Formula	System	Method	Remark	Difference in mean electrostatic potential at the atomic sites (layer 2 minus layer 1, counted from the bottom) [mV]	Difference in mean electrostatic potential at the atomic sites (layer 3 minus layer 2, counted from the bottom) [mV]	Difference in mean electrostatic potential at the atomic sites (layer 4 minus layer 3, counted from the bottom) [mV]	Difference in mean electrostatic potential at the atomic sites (layer 5 minus layer 4, counted from the bottom) [mV]
5-layer stack of BN in Ab Bc Ca Ab Bc stacking	sites lettered from the bottom, anions in capitals	rev-vdW-DF2 with spin-orbit coupling	not checked against measurements	163.0	143.0	140.2	108.0